DFT results

Crystal	Space group	Functional	Remark	Energy of mixing from NbN and TaN in the P63/mmc structure [meV/atom]
tantalum niobium nitride Ta₅Nb₃N₈	Amm2	DFT-LDA	doubtful: it includes the strain energy of another functional's geometry	-3.664